Calculated properties

the aqueous cleavage of the Zr-O bond of Zr(OH)F2-OZr(OH)3 (a cluster model of ZrO2) by OH⁻, 3 further explicit waters, etchant at 1 mol/L, hydrolysis; LC-ωPBE-D3(BJ)/SMD//B3LYP-D4 (remark: this method missed its lab check; includes the metal's uptake of water; the metal may hold too few waters; forms with a further bridge, which can be much lower, were left out); Gibbs energy of the reactant complex relative to the separated reactants (25 °C) -141.5 kJ/mol; Gibbs energy of the transition state relative to the separated reactants (Zr-O breaks, 25 °C) -79.7 kJ/mol; Gibbs energy of the product complex relative to the separated reactants (25 °C) -95.7 kJ/mol
nucleophilic cleavage of the Si–O bond in Si(OH)3-OH by aqueous F⁻, extra explicit waters: 2, etchant: 1 M, mechanism: associative; r2SCAN-D4/SMD//B3LYP-D4 (remark: this method missed its lab check); Gibbs energy of the reactant complex relative to the separated reactants (25 °C) -11.6 kJ/mol; Gibbs energy of the first transition state relative to the separated reactants (Si-F forms, 25 °C) 17.0 kJ/mol; Gibbs energy of the intermediate relative to the separated reactants (adduct, 25 °C) 10.1 kJ/mol; Gibbs energy of the second transition state relative to the separated reactants (Si-O breaks and H transfer, 25 °C) 49.9 kJ/mol; Gibbs energy of the product complex relative to the separated reactants (25 °C) 4.0 kJ/mol